Simulation summary

Q: What does SevenNet-0 (machine-learned potential) give for LaSrAlTiO6 (space group F-43m) (remark: without LO-TO splitting)?
A: The highest Γ-point phonon frequency is 790 cm-1.